Simulation summary

- Sc₂Te₂Se in Cc: OFR2 volume 28 Å³/atom
- Nb3Ti2Mo4 in P-3m1: MACE-MPA-0 (machine-learned potential) bulk modulus 190 GPa
- TiTa3Si2 in Fmm2: PET-OMat-S (machine-learned potential) (remark: without LO-TO splitting) highest zone-center phonon 423 cm-1
- Sn₂ZnO₃ in C2/m: DFT (r2SCAN) density 5.827 g/cm³, mean distance to the nearest neighbour 2.006 Å, lattice constant a 6.406 Å, lattice constant b 11.34 Å, lattice constant c 5.568 Å, β of the conventional cell 98.73 °